optB88-vdW predicts that Ag₆BiAsO₈ (R3) (remark: doubtful: it relaxed to a cell whose proportions differ from the given one's by over 8%) has a computed band gap of 0.00 eV.